{"compound": "Rb₂NiSb₂", "space_group": "No. 63", "method": "r2SCAN+rVV10", "energy above the convex hull [meV atom⁻¹]": 33, "cohesive energy per atom [eV/atom]": 2.85, "density ρ [g/cm3]": 4.73, "E_form (SOC) [eV/atom]": -0.423}
{"compound": "Zr₂MoO₆", "space_group": "No. 2", "method": "r2SCAN+U shifted to the HSE06 gap", "theoretical onset–gap separation (E_onset − E_gap) [eV]": 0.03, "direct absorption edge (α = 10 μm⁻¹) [eV]": 3.52, "limiting efficiency of a 0.5-micrometre-thick solar cell based on the direct absorption spectrum [%]": 22.4}
{"compound": "Ca2Cu3Ga2", "space_group": "C2/m", "method": "DFT (r2SCAN)", "width of the hyperbolic frequency range [eV]": 0.00, "mean interband ε″ (800–2500 nm)": 42}
{"compound": "LiY₃SiS₇", "space_group": "No. 173", "method": "DFT (r2SCAN)", "nearest-neighbour bond length d(Si–S) [Å]": 2.11, "nearest-neighbour bond length d(Li–S) [Å]": 2.53, "nearest-neighbour bond length d(Y–S) [Å]": 2.73}
{"compound": "Zr₄AuC₂As", "space_group": "No. 187", "method": "DFT (r2SCAN)", "spectral reflectance R(λ) at 450 nm [%]": 44, "spectral reflectance R(λ) at 550 nm [%]": 39, "spectral reflectance R(λ) at 633 nm [%]": 27, "spectral reflectance R(λ) at 650 nm [%]": 28}
{"compound": "Ti₅Co₄In", "space_group": "No. 123", "method": "DFT (r2SCAN)", "mean Bader atomic volume of titanium [Å^3]": 10.7, "mean Bader atomic volume of cobalt [Å^3]": 16.9, "mean Bader atomic volume of indium [Å^3]": 24.2}
{"compound": "YMgZnGa", "space_group": "No. 216", "method": "DFT (r2SCAN)", "L* value": 81, "a*": -3, "color parameter b*": -3, "chroma C*": 4}
{"compound": "Y₂Rh₃PdIn₂", "space_group": "No. 156", "method": "DFT (r2SCAN)", "ε1 at 633 nm": -4.8, "imaginary permittivity ε″ at 633 nm": 18}
{"compound": "La₅Fe₂", "space_group": "No. 15", "method": "DFT (r2SCAN)", "5d-projected local density of states at the Fermi level per eV per lanthanum atom": 0.86, "4f-projected local density of states at the Fermi level per eV per lanthanum atom": 0.097, "3d-projected local density of states at the Fermi level per eV per iron atom": 0.96}
{"compound": "Hf₄InC₂Te", "space_group": "No. 187", "method": "DFT (r2SCAN)", "spectral reflectance R(λ) at 450 nm [%]": 41, "spectral reflectance R(λ) at 550 nm [%]": 45, "spectral reflectance R(λ) at 633 nm [%]": 50, "spectral reflectance R(λ) at 650 nm [%]": 51}
{"compound": "Cs2NaCeCl6", "space_group": "Fm-3m", "method": "r2SCAN+U", "opposite-spin valence band edge below the VBM [eV]": 2.26, "energy separation between the spin-up and spin-down conduction band minima [eV]": 0.85}
{"compound": "Sr₂Fe(CN)₂", "space_group": "No. 72", "method": "DFT (r2SCAN)", "electric field gradient Vzz at C [×10²¹ V/m²]": -3.18, "EFG asymmetry parameter η at the C site": 0.86, "electric field gradient Vzz at N [×10²¹ V/m²]": -1.77, "EFG asymmetry parameter η at the N site": 0.75, "magnitude of CQ(N) [MHz]": 0.875, "N NQR frequency ν_NQR (highest line) [MHz]": 0.820}
{"compound": "Ra₃GaN₃", "space_group": "No. 176", "method": "r2SCAN+rVV10", "Ga 4s PDOS per atom integrated over occupied states": 1.0, "normalized first moment of the occupied Ga 4s projected density of states about EF [eV]": -7.56, "Ga 4p PDOS per atom integrated over occupied states": 1.3, "normalized first moment of the occupied Ga 4p projected density of states about EF [eV]": -2.44, "N 2p PDOS per atom integrated over occupied states": 4.6, "normalized first moment of the occupied N 2p projected density of states about EF [eV]": -1.31}
{"compound": "Ba₂YbUO₆", "space_group": "No. 2", "method": "r2SCAN+U", "nearest-neighbour bond length d(U–O) [Å]": 2.16, "nearest-neighbour bond length d(Yb–O) [Å]": 2.22, "nearest-neighbour bond length d(Ba–O) [Å]": 2.71}
{"compound": "ScRuGa₅", "space_group": "No. 123", "method": "DFT (r2SCAN)", "nearest-neighbour bond length d(Ru–Ga) [Å]": 2.50, "closest Ga–Ga contact distance [Å]": 2.71, "nearest-neighbour bond length d(Sc–Ga) [Å]": 2.89}
{"compound": "Ba₅PtSb₂", "space_group": "No. 62", "method": "r2SCAN+rVV10", "bandgap calculated with spin–orbit coupling (SOC) [eV]": 0.00}
{"compound": "NiRhSe₄", "space_group": "No. 10", "method": "r2SCAN+rVV10", "net magnetization [Bohr magnetons per atom]": 0.00}
{"compound": "Zr₅Ge₃O", "space_group": "No. 193", "method": "DFT (r2SCAN)", "absorption cross section per particle volume (C_abs/V) for a small sphere immersed in water, 400 to 700 nm [μm²/μm³]": 12, "absorption cross section per particle volume (C_abs/V) for a small sphere immersed in water, 700 to 1350 nm [μm²/μm³]": 6.2}
{"compound": "BaRhIn₆", "space_group": "No. 123", "method": "DFT (r2SCAN)", "C11 [GPa]": 96.5, "C12 [GPa]": 34.1, "C13 [GPa]": 41.3, "C33 [GPa]": 92.5, "C44 [GPa]": 25.2, "C66 [GPa]": 29.2}
{"compound": "C₆H₈Cu₂I₂N₂", "space_group": "No. 2", "method": "r2SCAN+rVV10", "energy above the convex hull [meV atom⁻¹]": 194, "cohesive energy per atom [eV/atom]": 4.39, "density ρ [g/cm3]": 3.27, "E_form (SOC) [eV/atom]": -0.102}
{"compound": "C₈H₇FO₃", "space_group": "No. 5", "method": "r2SCAN+rVV10", "C46 [GPa]": -0.8}
{"compound": "SrLaPd₅Ge₂", "space_group": "No. 123", "method": "DFT (r2SCAN)", "4d-projected local density of states at the Fermi level per eV per strontium atom": 0.33, "5d-projected local density of states at the Fermi level per eV per lanthanum atom": 1.02, "4f-projected local density of states at the Fermi level per eV per lanthanum atom": 0.085, "4d-projected local density of states at the Fermi level per eV per palladium atom": 0.31, "4s-projected local density of states at the Fermi level per eV per germanium atom": 0.057, "4p-projected local density of states at the Fermi level per eV per germanium atom": 0.71}
{"compound": "KAu(N₃)₄", "space_group": "No. 15", "method": "DFT (r2SCAN)", "C11 [GPa]": 21.8, "C12 [GPa]": 13.7, "C13 [GPa]": 10.2, "C22 [GPa]": 36.6, "C23 [GPa]": 13.0, "C33 [GPa]": 18.8}
{"compound": "Ba3Cr2SbO9", "space_group": "Ama2", "method": "r2SCAN+U", "VB effective density of states at 300 K [cm^-3]": 4.2e+20, "VB1–VB2 splitting in the spin channel of the VBM [eV]": 0.00, "ΔE to VB top of opposite spin [eV]": 0.83}
{"compound": "Zr₁₂ZnIn₃", "space_group": "No. 123", "method": "DFT (r2SCAN)", "C11 [GPa]": 145, "C12 [GPa]": 76.5, "C13 [GPa]": 76.0, "C33 [GPa]": 144, "C44 [GPa]": 69.6, "C66 [GPa]": 71.9}
{"compound": "TiTa₆W₅", "space_group": "No. 71", "method": "DFT (r2SCAN)", "mean Bader charge on titanium atoms [e]": 1.12, "mean Bader charge on tantalum atoms [e]": 0.54, "mean Bader charge on tungsten atoms [e]": -0.87}
{"compound": "BaSr₂Zn₂Si₂", "space_group": "No. 166", "method": "r2SCAN+rVV10", "ε2 at 3 eV excluding the intraband (Drude) term": 6.7, "ε2 at 5 eV excluding the intraband (Drude) term": 6.1}
{"compound": "Rb₂TiSe₃", "space_group": "No. 63", "method": "hybrid DFT (HSE06)", "theoretical direct band gap [eV]": 1.66, "bandgap calculated with spin–orbit coupling (SOC) [eV]": 1.65}
{"compound": "RbHgI₃·H₂O", "space_group": "No. 9", "method": "r2SCAN+rVV10", "Rb 4p PDOS per atom integrated over occupied states": 6.0, "centroid of the occupied Rb 4p PDOS (E_VBM = 0) [eV]": -9.64, "Hg 5d PDOS per atom integrated over occupied states": 10, "centroid of the occupied Hg 5d PDOS (E_VBM = 0) [eV]": -6.03, "O 2p PDOS per atom integrated over occupied states": 5.0, "centroid of the occupied O 2p PDOS (E_VBM = 0) [eV]": -4.71}
{"compound": "Sr2Ir2Ge2B", "space_group": "C2/m", "method": "DFT (r2SCAN)", "DOS(EF) (with SOC) [per eV per atom]": 0.29}
{"compound": "Cu4ScTe4", "space_group": "I-42m", "method": "DFT (r2SCAN)", "DOS at the Fermi level [per eV per atom]": 0.46}
{"compound": "Rb₂Na₂SeS", "space_group": "No. 99", "method": "r2SCAN+rVV10", "electric field gradient Vzz at Na [×10²¹ V/m²]": -0.29, "EFG asymmetry parameter η at the Na site": 0.54, "magnitude of CQ(Na) [MHz]": 0.737, "Na NQR frequency ν_NQR (highest line) [MHz]": 0.386, "electric field gradient Vzz at Se [×10²¹ V/m²]": 2.55, "EFG asymmetry parameter η at the Se site": 0.00}